DFT results

transgranular (lattice) diffusion of Co in fcc Cu
functional: r2SCAN
remark: this method missed its lab check
Arrhenius activation energy for diffusion, including any point-defect formation term: 1.98 eV